First-principles data

compound & symmetry & theory & remark & result & expt. \\
\hline
PdSiF6 & R-3 & DFT (r2SCAN) & - & highest phonon frequency 834 cm-1; highest longitudinal phonon frequency at gamma 830 cm-1; mean phonon frequency 362 cm-1; Debye temperature of the mean phonon frequency 695 K; widest phonon gap 109 cm-1; zero point energy 67.4 meV/atom & - \\
Sm₂ZrS₅ & Pnma & DFT (r2SCAN) & - & highest phonon frequency 359 cm-1; highest longitudinal phonon frequency at gamma 355 cm-1; mean phonon frequency 201 cm-1; Debye temperature of the mean phonon frequency 386 K; widest phonon gap 0 cm-1; zero point energy 37.4 meV/atom & - \\
CaSn₃Se₄ & Cmmm & r²SCAN+rVV10 & has imaginary modes; may be too low, without LO-TO splitting & highest phonon frequency 214 cm-1 & - \\
PrRuSi2 & P21/m & DFT (r2SCAN) & - & highest phonon frequency 455 cm-1; mean phonon frequency 226 cm-1; Debye temperature of the mean phonon frequency 434 K; widest phonon gap 0 cm-1; zero point energy 42.0 meV/atom; isochoric specific heat at 298 K 0.299 J/(g K) & - \\
CaGa₂S₄ & Cccm & DFT (r2SCAN) & - & highest phonon frequency 414 cm-1; mean phonon frequency 215 cm-1; Debye temperature of the mean phonon frequency 412 K; widest phonon gap 33 cm-1; zero point energy 39.9 meV/atom; isochoric specific heat at 298 K 0.510 J/(g K) & - \\
LaGaBi2 & P6/mmm & r²SCAN+rVV10 & - & highest phonon frequency 257 cm-1; mean phonon frequency 94 cm-1; Debye temperature of the mean phonon frequency 180 K; widest phonon gap 40 cm-1; zero point energy 17.5 meV/atom; isochoric specific heat at 298 K 0.156 J/(g K) & - \\
GdMnGe2O7 & Cmme & r²SCAN+U & - & highest phonon frequency 857 cm-1; highest longitudinal phonon frequency at gamma 841 cm-1; mean phonon frequency 392 cm-1; Debye temperature of the mean phonon frequency 752 K; widest phonon gap 82 cm-1; zero point energy 72.9 meV/atom & - \\
ZnMnF₆ & R3̄ & r²SCAN+U & - & highest phonon frequency 717 cm-1; highest longitudinal phonon frequency at gamma 702 cm-1; mean phonon frequency 315 cm-1; Debye temperature of the mean phonon frequency 605 K; widest phonon gap 112 cm-1; zero point energy 58.6 meV/atom & - \\
Sc2S3 & C2/m & DFT (r2SCAN) & - & highest phonon frequency 399 cm-1; highest longitudinal phonon frequency at gamma 397 cm-1; mean phonon frequency 229 cm-1; Debye temperature of the mean phonon frequency 440 K; widest phonon gap 0 cm-1; zero point energy 42.6 meV/atom & - \\
chalcopyrite BeSnAs₂ & - & DFT (r2SCAN) & - & highest phonon frequency 526 cm-1; highest longitudinal phonon frequency at gamma 526 cm-1; mean phonon frequency 237 cm-1; Debye temperature of the mean phonon frequency 455 K; widest phonon gap 204 cm-1; zero point energy 44.1 meV/atom & - \\
SrCaCrF₇ & Pnma & r²SCAN+U & - & highest phonon frequency 631 cm-1; highest longitudinal phonon frequency at gamma 631 cm-1; mean phonon frequency 272 cm-1; Debye temperature of the mean phonon frequency 521 K; widest phonon gap 36 cm-1; zero point energy 50.5 meV/atom & - \\
Ca2FeGaO5 & Pnma & r²SCAN+U & - & highest phonon frequency 747 cm-1; mean phonon frequency 332 cm-1; Debye temperature of the mean phonon frequency 636 K; widest phonon gap 0 cm-1; zero point energy 61.7 meV/atom; isochoric specific heat at 298 K 0.623 J/(g K) & - \\
alpha-PtO₂ & P3̄m1 & r²SCAN+rVV10 & - & highest phonon frequency 652 cm-1; highest longitudinal phonon frequency at gamma 652 cm-1; mean phonon frequency 430 cm-1; Debye temperature of the mean phonon frequency 824 K; widest phonon gap 154 cm-1; zero point energy 79.9 meV/atom & - \\
natrotantite (Na₂Ta₄O₁₁) & - & DFT (r2SCAN) & - & highest phonon frequency 900 cm-1; highest longitudinal phonon frequency at gamma 897 cm-1; mean phonon frequency 355 cm-1; Debye temperature of the mean phonon frequency 681 K; widest phonon gap 23 cm-1; zero point energy 66.0 meV/atom & - \\
CaSO4·2H2O & C2/c & r²SCAN+rVV10 & - & highest phonon frequency 3689 cm-1; highest longitudinal phonon frequency at gamma 3689 cm-1; mean phonon frequency 863 cm-1; Debye temperature of the mean phonon frequency 1656 K; widest phonon gap 1795 cm-1; zero point energy 160.5 meV/atom & - \\
Ta₆Zn₇ & R3̄m & DFT (r2SCAN) & - & highest phonon frequency 307 cm-1; mean phonon frequency 159 cm-1; Debye temperature of the mean phonon frequency 306 K; widest phonon gap 0 cm-1; zero point energy 29.6 meV/atom; isochoric specific heat at 298 K 0.199 J/(g K) & - \\
Pr₃Au₃Sb₄ & I4̄3d & r²SCAN+rVV10 & - & highest phonon frequency 161 cm-1; mean phonon frequency 104 cm-1; Debye temperature of the mean phonon frequency 200 K; widest phonon gap 6 cm-1; zero point energy 19.4 meV/atom; isochoric specific heat at 298 K 0.162 J/(g K) & - \\
GaPSeS₃ & P1 & DFT (r2SCAN) & - & highest phonon frequency 566 cm-1; highest longitudinal phonon frequency at gamma 566 cm-1; mean phonon frequency 245 cm-1; Debye temperature of the mean phonon frequency 471 K; widest phonon gap 90 cm-1; zero point energy 45.6 meV/atom & - \\
KGdTe₄ & P4/nbm & r²SCAN+rVV10 & - & highest phonon frequency 181 cm-1; mean phonon frequency 98 cm-1; Debye temperature of the mean phonon frequency 188 K; widest phonon gap 13 cm-1; zero point energy 18.2 meV/atom; isochoric specific heat at 298 K 0.207 J/(g K) & - \\
o-MoRuP & - & DFT (r2SCAN) & - & highest phonon frequency 442 cm-1; mean phonon frequency 240 cm-1; Debye temperature of the mean phonon frequency 460 K; widest phonon gap 59 cm-1; zero point energy 44.6 meV/atom; isochoric specific heat at 298 K 0.290 J/(g K) & - \\
AuBrF₆ & P2₁ & r²SCAN+rVV10 & - & highest phonon frequency 659 cm-1; highest longitudinal phonon frequency at gamma 659 cm-1; mean phonon frequency 270 cm-1; Debye temperature of the mean phonon frequency 517 K; widest phonon gap 117 cm-1; zero point energy 50.1 meV/atom & - \\
Cs₈Ta₆O₁₉ & I4/m & DFT (r2SCAN) & - & highest phonon frequency 853 cm-1; mean phonon frequency 299 cm-1; Debye temperature of the mean phonon frequency 574 K; widest phonon gap 128 cm-1; zero point energy 55.6 meV/atom; isochoric specific heat at 298 K 0.270 J/(g K) & - \\
LaSbO4 & P21/c & DFT (r2SCAN) & - & highest phonon frequency 718 cm-1; highest longitudinal phonon frequency at gamma 718 cm-1; mean phonon frequency 346 cm-1; Debye temperature of the mean phonon frequency 663 K; widest phonon gap 8 cm-1; zero point energy 64.3 meV/atom & - \\
TlSmS₂ & R3̄m & r²SCAN+rVV10 & - & highest phonon frequency 284 cm-1; highest longitudinal phonon frequency at gamma 284 cm-1; mean phonon frequency 142 cm-1; Debye temperature of the mean phonon frequency 273 K; widest phonon gap 29 cm-1; zero point energy 26.4 meV/atom & - \\
Pt₃Ga₇ & Im3̄m & DFT (r2SCAN) & - & highest phonon frequency 253 cm-1; mean phonon frequency 134 cm-1; Debye temperature of the mean phonon frequency 258 K; widest phonon gap 0 cm-1; zero point energy 25.0 meV/atom; isochoric specific heat at 298 K 0.223 J/(g K) & - \\
CuIn₂AsS₂ & I4̄m2 & DFT (r2SCAN) & may be too low, without LO-TO splitting & highest phonon frequency 321 cm-1 & - \\
Ba(N₃)₂ & P2₁/m & DFT (r2SCAN) & - & highest phonon frequency 2240 cm-1; highest longitudinal phonon frequency at gamma 2240 cm-1; mean phonon frequency 549 cm-1; Debye temperature of the mean phonon frequency 1054 K; widest phonon gap 713 cm-1; zero point energy 102.2 meV/atom & - \\
CuZr2S4 & Fd-3m & DFT (r2SCAN) & - & highest phonon frequency 382 cm-1; mean phonon frequency 210 cm-1; Debye temperature of the mean phonon frequency 404 K; widest phonon gap 47 cm-1; zero point energy 39.1 meV/atom; isochoric specific heat at 298 K 0.423 J/(g K) & - \\
Ba₂TaMoN₅ & Cmc2₁ & DFT (r2SCAN) & - & highest phonon frequency 947 cm-1; highest longitudinal phonon frequency at gamma 947 cm-1; mean phonon frequency 337 cm-1; Debye temperature of the mean phonon frequency 647 K; widest phonon gap 50 cm-1; zero point energy 62.7 meV/atom & - \\
Sr₂SnO₄ & P4₂/ncm & DFT (r2SCAN) & - & highest phonon frequency 761 cm-1; mean phonon frequency 286 cm-1; Debye temperature of the mean phonon frequency 548 K; widest phonon gap 65 cm-1; zero point energy 53.2 meV/atom; isochoric specific heat at 298 K 0.405 J/(g K) & - \\
MgGaF₅ & P2₁2₁2₁ & DFT (r2SCAN) & - & highest phonon frequency 678 cm-1; highest longitudinal phonon frequency at gamma 678 cm-1; mean phonon frequency 316 cm-1; Debye temperature of the mean phonon frequency 606 K; widest phonon gap 21 cm-1; zero point energy 58.7 meV/atom & - \\
rocksalt TaC & Fm3̄m & DFT (r2SCAN) & - & highest phonon frequency 676 cm-1; mean phonon frequency 370 cm-1; Debye temperature of the mean phonon frequency 711 K; widest phonon gap 368 cm-1; zero point energy 68.9 meV/atom; isochoric specific heat at 298 K 0.191 J/(g K) & Debye temperature = 573 K (from elastic constants, per gram-atom basis, average or preferred value) \\